First-principles data

Formula & Space group & Case & Method & Remark & Result \\
\hline
one Al atom on free-standing intact monolayer h-BN under 4% biaxial tension & - & where it lands & r2SCAN+rVV10 & - & Bader partial charge of aluminum 0.39 e; Al magnetic moment (Hirshfeld) 0.51 μ_B; total magnetisation 1 μ_B; shortest Al–N distance d_min 2.33 Å; shortest Al–B distance d_min 2.53 Å \\
O impurity at the hcp Ru (10-11)[1-210] symmetric tilt GB & - & interstitial, 1.52 solute atoms per nm² & PBEsol + Landauer transport & the same calculation in r2SCAN missed its lab check on pure metals' clean boundaries; may not be converged & additional specific resistance due to the solute 0.148 fΩ m²; RA 0.432 fΩ m²; R̄ 41.1 %; area-normalized Landauer conductance 0.9519 ×10¹⁵ S/m² \\
gaseous GeFCl & - & name: chlorofluorogermylene & ωB97M-V without VV10//ωB97X-D3(BJ) & - & dipole moment 2.48 D \\
amorphous SiO2 with 4.1 OH/nm² & - & reaction O-[C8H11O2Si]* + MoO2Cl2 → O-MoOCl2(O[C8H11O2Si])* at a full inhibitor layer of trimethoxy(phenyl)silane (bound by SiPh(OMe)3 + H* → SiC8H11O2* + CH4O; 2.1 per nm²), less one molecule per cell,, 1.45 nm² cell & rev-vdW-DF2//r2SCAN+rVV10 & not checked against measurements; one patch of a glass that a learned potential made; the reference layer relaxed to a lower form; the slab has a lower form & transition-state level, with the zero of energy at the separated reactants 1.00 eV; activation barrier relative to the adsorbed state 1.80 eV; final-state energy with products adsorbed, relative to reactants at infinite separation 0.03 eV \\
bare Mo(110) & - & surface Mo atom (bonded to H and 10 Mo, and to 2 C of the adsorbate; 0.1 Å above the adsorbate-free surface's top heavy atom; one of 2 alike) beside the adsorbed product of the step ZnEt* → Zn* + Et* (earlier: ZnEt2 dissociates at its bond to Et), coverage 0.89 per nm² & r2SCAN on r2SCAN+rVV10 geometries & the product may have lower forms & ground-state Bader charge of Mo 0.25 e; net Bader charge of the core-ionized molybdenum atom, core-hole charge included -0.20 e; initial-state Mo 3d5/2 CLS range over like atoms (max − min) 0.08 eV \\
Mo at the Se position paired with a vacancy of Se across the layer in a free-standing 2H-MoSe2 monolayer & - & - & hybrid DFT (HSE06) & not checked against measurements & formation energy when neutral (from bcc Mo and solid Se) 7.47 eV; E_form of the neutral defect, Mo-rich 5.16 eV; E_form of the neutral defect, Se-rich 9.78 eV \\
(0001)-oriented LaF3 surface & - & reaction La* + 3 F* + 2 Ga(NMe2)3(g) → La vacancy + LaF(NMe2)2(g) + 2 GaF(NMe2)2(g) at a top La atom (originally bonded to 9 F), 1.33 nm² cell & RPBE//r2SCAN+rVV10 & r2SCAN+rVV10 missed its lab check on which materials etch & overall reaction energy, normalised to the number of atoms removed 4.35 eV \\
H/Si(110) at a coverage of one H on every top-layer Si atom & - & etch step (*Si)(*SiH)2SiCl + HCl(g) → (*SiH)2SiCl2 + *SiH (HCl breaking the Si-Si back bond), 1.25 nm² cell & transition-state theory on HSE06-D3(BJ)//r2SCAN+rVV10 with a CCSD(T) cluster correction & r2SCAN+rVV10 missed its lab check on barriers & log10 of the forward rate per vacant site (s⁻¹) from the gas at a reactant partial pressure of 1 Torr and 25 °C -36.1; log10 of the forward rate per vacant site (s⁻¹) from the gas at a reactant partial pressure of 1 Torr and 250 °C -19.1; log10 of the forward rate per vacant site (s⁻¹) from the gas at a reactant partial pressure of 1 Torr and 600 °C -9.9; log10 of the elementary-step rate constant in s⁻¹ from the adsorbed state at T = 25 °C -29.7; log10 of the elementary-step rate constant in s⁻¹ from the adsorbed state at T = 250 °C -11.7 \\
gas-phase reaction MoO2Cl2 → MoO2Cl + Cl & - & - & CCSD(T)//PBE0-D3(BJ) & - & reaction enthalpy at 298 K 402.4 kJ mol⁻¹ \\
RhI2_ads on rhodium (111) & - & - & optB88-vdW//rev-vdW-DF2 & the same calculation in rev-vdW-DF2 missed its lab check & energy of formation from Rh(s), HI(g) and H2(g) -3.29 eV \\
amorphous InGaZnO4 & - & Zn atom (bonded to 5 O; 3.12 Å from the defect) at interstitial H (charge -1; as H on metal; nearest metals Zn at 1.8 Å, Ga at 1.8 Å, In at 2.1 Å, In at 2.7 Å and Zn at 3.1 Å) & LAK on r2SCAN geometries & such values missed their lab check; a learned potential made the glass; usually not the lowest form at this charge & C_Q (e²qQ/h) of ⁶⁷Zn 11.6 MHz \\
hexagonal close-packed Ti & - & Be_Ti center & DFT (r2SCAN) & the same calculation in PBEsol missed its lab check & relaxation volume -8.3 Å³; strain derivative of the formation energy under tensile biaxial strain in the (001) plane 75 meV/%; formation energy change per unit tensile strain under [100] uniaxial stress 23 meV/% \\
aqueous-phase Si–N bond scission by F⁻/NH4⁺ in the SiN_x model cluster Si(NH2)3-NHSiH3 & - & 3 further explicit waters, etchant at 1 mol/L, its parts already together, associative path & ωB97M-V/SMD//B3LYP-D4 & this method missed its lab check; probably overstates the barrier, as another protonated group would leave first; ωB97M-V's Si-N barriers are far below those from measured etch rates & gas-phase electronic contribution to the activation free energy at 25 °C 113.3 kJ mol⁻¹; ΔΔG‡_solv (continuum model, 25 °C) -41.6 kJ mol⁻¹; zero-point energy contribution to the Gibbs free energy of activation at 25 °C -12.5 kJ mol⁻¹; thermal enthalpy contribution to ΔG‡ at 25 °C -1.9 kJ mol⁻¹; -TΔS term in the Gibbs free energy barrier at 25 °C 4.0 kJ mol⁻¹ \\
dissociation of adsorbed CHCHCHO into adsorbed CCHCHO and H on Cu(111) & - & - & RPBE//rev-vdW-DF2 & - & intrinsic activation energy of the surface step, from the adsorbed reactant 1.04 eV \\
[Ni(C2H4O7P2)(H2O)4]²⁻ in aqueous solution & - & octahedral, triplet, ligand bound by 2 phosphoryl O, protonated at alcohol O; ligand, in any protonation state: 1-hydroxyethane-1,1-diphosphonate & B3LYP-D4/C-PCM with no outer waters & - & bond length r(O-H) at the H bearing the most positive charge 0.971 Å; vibrational zero-point energy 483.8 kJ mol⁻¹; CN_Ni 6 \\
amorphous HfO2 with 6.7 OH groups/nm² & - & C atom (in CHO2; bonded to H and 2 O) of reacted HCOOH (split into CHO2 (on Hf) and H (on O)), coverage 0.84 per nm² & r2SCAN ΔSCF on r2SCAN+rVV10 geometries & its lab check passed, but had no case like this; one small patch, and a learned potential made the glass; other products may be lower; less sure, as electrons probably drifted into a level that the hole pulls down & C 1s XPS binding energy referred to the vacuum level of the surface before adsorption and calibrated to a single measured peak 292.93 eV \\
alpha-Al2O3 & - & Br_O center, net spin 1 μB at charge +2 and 0 μB at charge +1, in a metastable form at charge +1 & HISS & one charge is never the lowest (negative U); this method missed its lab check & charge-state transition level (2+/1+) referenced to the VBM 1.51 eV; charge-state transition level (2+/1+) under the CBM 7.93 eV \\
zinc-blende GeSi & F-43m & Se_Ge center, ordered model, charge +1, 1 unpaired electron, no free-carrier scattering, 1e20 defects/cm³ & r2SCAN + T-matrix and Boltzmann transport & this method missed its lab check on dopants that give free carriers; leaves out scattering by the defect's spin or reorientation; the real, disordered material conducts heat much less well & average phonon-defect scattering rate at 0.5 THz due to force-constant changes only 0.094 ns⁻¹; average phonon-defect scattering rate at 1 THz due to force-constant changes only 1.8 ns⁻¹; average phonon-defect scattering rate at 1.5 THz due to force-constant changes only 14 ns⁻¹; average phonon-defect scattering rate at 2 THz due to force-constant changes only 86 ns⁻¹; average phonon-defect scattering rate at 3 THz due to force-constant changes only 69 ns⁻¹; average phonon-defect scattering rate at 4 THz due to force-constant changes only 43 ns⁻¹ \\
an isolated pair of neutral Xe and Os atoms & - & lowest electronic state found, relative to the separate atoms & scalar-relativistic Hartree-Fock & not checked against measurements & pair potential V(r) at r = 0.9 Å 527.0 eV; pair potential V(r) at r = 1 Å 338.3 eV; pair potential V(r) at r = 1.1 Å 220.7 eV \\
gas-phase reaction Zr(OMe)3(OtBu) → Zr(OMe)3 + OtBu & - & - & a collision-limit estimate on r2SCAN-D4//PBE0-D3(BJ) & not checked against measurements & common logarithm of an upper bound on the high-pressure-limit rate constant in s⁻¹ at 200 °C -30.3; common logarithm of an upper bound on the high-pressure-limit rate constant in s⁻¹ at 300 °C -21.4; common logarithm of an upper bound on the high-pressure-limit rate constant in s⁻¹ at 400 °C -15.2 \\
interstitial H near the interface of SiO2 on Si(001) under 1.5% biaxial tension & - & 0.4 Å into the amorphous SiO2 from interface 1, bonded to 1 Si at charge +1, bonded to 1 H at charge -1 & TASK & one site in one model; includes a wider rearrangement of the stack; the defect moves or rebonds away from this site; not converged with the cell's size; its depth differs with its charge; the same calculation in HSE06 missed its lab check & defect level (+1/-1) above E_V of silicon 0.45 eV \\
gaseous NiH(CH2CHCH2) & - & - & PW6B95-D3(BJ)//ωB97X-D3(BJ) & - & singlet–triplet gap (E_T − E_S) 27.1 kJ mol⁻¹ \\
Ir(111) slab, initially bare, with Br surface coverage of 11.8 atoms per square nanometre & - & reaction Br(g) → Br(surface), 0.76 nm² cell & r2SCAN+rVV10 & this method missed its lab check; a rebuilt layer, which a real surface needn't reach & mean ΔE_rxn from zero up to this coverage -2.46 eV \\
reaction cyclo[CCCHCHCH]* → CCHCHCHC* on Si-terminated C49-TiSi2(021) (axes a < c < b) & - & - & harmonic transition-state theory on rev-vdW-DF2 & this method missed its lab check on barriers; a much lower path may exist & log10(k_f/s⁻¹) at 200 °C -1.7; log10(k_f/s⁻¹) at 300 °C 1.1; log10(k_f/s⁻¹) at 400 °C 3.0; 300 °C reverse rate constant, log10(k/s⁻¹) 3.3 \\